Task: estimate the r²SCAN ΔSCF result for the Mg-S pair (MgHf–SO) in monoclinic HfO2 (space group P21/c, #14) (charge -2, on the O site with 3 Hf at 2.04 to 2.14 Å, atom: Hf with 6 O at 2.04 to 2.27 Å and 1 S at 2.49 Å, 2.5 Å from the defect) (remark: such values missed their lab check, which had only other elements; the frozen core may make Hf's shifts 10 to 20% too large).
Answer: ΔEB(Hf 4f) relative to the perfect crystal -0.64 eV, Hf 4f BE shift due to initial-state effects, relative to the perfect lattice -0.48 eV and final-state term of the Hf 4f CLS (referenced to the defect-free bulk) -0.16 eV

Task: estimate the HSE06 ΔSCF result for a Hf atom (bonded to 7 O at 2.02 to 2.36 Å; 1.7 Å from the defect's centre; 0.6 Å into the amorphous HfO2 from the interface) at an O vacancy (charge +2; 0.5 Å into the amorphous HfO2 from the interface) in a stack of amorphous HfO2 on amorphous Al2O3 (remark: atoms' shifts narrowly missed their lab check; one small model of the interface; includes a wider rearrangement of the stack; atoms move off their sites; the frozen core made Hf's shifts 21% too large in test molecules).
Answer: Hf 4f core-level shift (CLS) referenced to the same atom in the defect-free cell 0.14 eV

Q: What does r²SCAN ΔSCF on HSE06 geometries give for a Hf atom (bonded to 7 O at 2.05 to 2.32 Å; bonded to the added O; 3.2 Å into the amorphous HfO2 from the interface) at interstitial O (charge 0; 2.8 Å into the amorphous HfO2 from the interface) in a stack of amorphous HfO2/amorphous In3GaZn2O8 heterostructure (remark: atoms' shifts narrowly missed their lab check; one small model of the interface; includes a wider rearrangement of the stack; atoms move off their sites; the frozen core made Hf's shifts 21% too large in test molecules)?
A: The Hf 4f core-level shift (CLS) referenced to the same atom in the defect-free cell is -0.05 eV.

Task: estimate the r²SCAN ΔSCF on HSE06 geometries result for a Hf atom (bonded to 6 O at 2.02 to 2.22 Å and 1 H at 2.20 Å; bonded to the added H; 3.4 Å into the amorphous Hf0.5Zr0.5O2 from the interface) at interstitial H (charge -2; spin moment 1 μB; 4.5 Å into the amorphous Hf0.5Zr0.5O2 from the interface) in a stack of amorphous Hf0.5Zr0.5O2/amorphous SiO2 heterostructure (remark: atoms' shifts narrowly missed their lab check; one small model of the interface; the mean of any spin-split line; includes a wider rearrangement of the stack; includes a move of the unpaired electrons, which photoemission may not show; the frozen core made Hf's shifts 21% too large in test molecules).
Answer: Hf 4f BE shift (reference: mean peak position inside the amorphous Hf0.5Zr0.5O2, defect absent) -1.12 eV

Q: What does HSE06 ΔSCF give for a Hf atom (bonded to 5 O at 1.95 to 2.12 Å; 2.1 Å from the defect's centre; 1.7 Å into the monoclinic HfO2 from the interface) at an O vacancy (charge +2; 3.5 Å into the monoclinic HfO2 from the interface) in a stack of m-HfO2(001)/a-SiO2 heterostructure (remark: atoms' shifts narrowly missed their lab check; one small model of the interface; atoms move off their sites; the defect has rebonded away from its first site; the frozen core made Hf's shifts 21% too large in test molecules)?
A: The Hf 4f core-level shift (CLS) referenced to the mean binding energy within the m-HfO2 in the absence of the defect is 1.16 eV.

Task: estimate the LAK ΔSCF on r²SCAN geometries result for a Hf atom (bonded to 4 O at 2.01 to 2.10 Å, 1 H at 2.29 Å and 1 N at 2.43 Å; bonded to the added H; 2.5 Å into the monoclinic HfO2(001) from the electrode's outer plane) at interstitial H (1.8 Å into the monoclinic HfO2(001) from the electrode's outer plane) in a stack of monoclinic HfO2(001) slab confined between the (001) faces of two TaN electrodes (remark: atoms' shifts narrowly missed their lab check; one small model of the interface; the stack has a lower, rebuilt form; without the defect, a final state screened by an electron from the metal, up to 1 eV under the poorly screened one; a final state screened by an electron from the metal, up to 1 eV under the poorly screened one; the frozen core made Hf's shifts 21% too large in test molecules).
Answer: Hf 4f core-level shift (CLS) referenced to the same atom in the defect-free cell 0.50 eV

Q: What does PBEsol ΔSCF on HSE06 geometries give for a Hf atom (bonded to 6 O at 2.03 to 2.19 Å; 3.4 Å from the defect's centre; 0.1 Å into the amorphous InGaZnO4 from the interface) at an O vacancy with added H (charge +3; 2.7 Å into the amorphous HfO2 from the interface) in a stack of amorphous HfO2/amorphous InGaZnO4 heterostructure (remark: atoms' shifts narrowly missed their lab check; one small model of the interface; includes a wider rearrangement of the stack; atoms move off their sites; the passivant doesn't stay bonded at the defect; the frozen core made Hf's shifts 21% too large in test molecules; the band offset between the layers probably has the wrong sign)?
A: The Hf 4f BE shift (reference: mean peak position inside the amorphous HfO2, defect absent) is 0.31 eV, the Hf 4f binding energy shift due to initial-state effects, relative to the line averaged over the interior of the amorphous HfO2 before the defect is introduced is 0.23 eV and the total minus initial-state Hf 4f BE shift, both measured from the mean line inside the amorphous HfO2 with the defect absent is 0.08 eV.

Task: estimate the HSE06 ΔSCF on r²SCAN geometries result for the Hf-Na pair (Hf_Si–Na_i) in α-quartz O2Si (space group P3221, #154) (charge +1, atom: Hf with 4 O at 1.92 to 1.96 Å, part of the defect) (remark: such values missed their lab check, which had only other elements; the frozen core may make Hf's shifts 10 to 20% too large).
Answer: Hf 4f core-level binding energy shift relative to substitutional Hf on the Si site in charge state 0 0.91 eV

Q: What does HSE06 ΔSCF on HSE06+D3(BJ) geometries give for a Hf atom (bonded to 5 O at 1.96 to 2.16 Å; 2.2 Å from the defect's centre; 2.1 Å into the amorphous HfO2 from the interface) at an O vacancy (charge +2; 4.2 Å into the amorphous HfO2 from the interface) in a stack of a-HfO2/1L-WSe2 heterostructure (remark: atoms' shifts narrowly missed their lab check; one small model of the interface; atoms move off their sites; the frozen core made Hf's shifts 21% too large in test molecules)?
A: The Hf 4f core-level shift (CLS) referenced to the same atom in the defect-free cell is 0.66 eV.

Q: What does r²SCAN ΔSCF on HSE06+D3(BJ) geometries give for a Hf atom (bonded to 5 O at 1.94 to 2.56 Å and 1 S at 2.93 Å; 2.0 Å from the defect's centre; 1.4 Å into the amorphous HfO2 from the interface) at an O dangling bond (backed by two Hf) (charge -1; 1.2 Å into the amorphous HfO2 from the interface) in a stack of a-HfO2/1L-WS2 heterostructure (remark: atoms' shifts narrowly missed their lab check; one small model of the interface; the frozen core made Hf's shifts 21% too large in test molecules)?
A: The Hf 4f core-level shift (CLS) referenced to the same atom in the defect-free cell is -0.69 eV.

Task: estimate the PBEsol ΔSCF on r²SCAN geometries result for a Hf atom (bonded to 6 O at 2.04 to 2.37 Å and 1 N at 2.63 Å; 2.3 Å from the defect's centre; 2.7 Å into the monoclinic HfO2(010) from the electrode's outer plane) at an O vacancy (2.2 Å into the monoclinic HfO2(010) from the electrode's outer plane) in a stack of (010)-oriented monoclinic HfO2 between two (001)-oriented TiN electrodes (remark: atoms' shifts narrowly missed their lab check; one small model of the interface; the stack has a lower, rebuilt form; without the defect, a final state screened by an electron from the metal, up to 1 eV under the poorly screened one; a final state screened by an electron from the metal, up to 1 eV under the poorly screened one; the frozen core made Hf's shifts 21% too large in test molecules).
Answer: Hf 4f core-level shift (CLS) referenced to the same atom in the defect-free cell -0.39 eV, initial-state component of the Hf 4f CLS vs. the same atom in the defect-free cell -0.12 eV and Hf 4f chemical shift due to final-state effects, relative to the same atom in the defect-free system -0.27 eV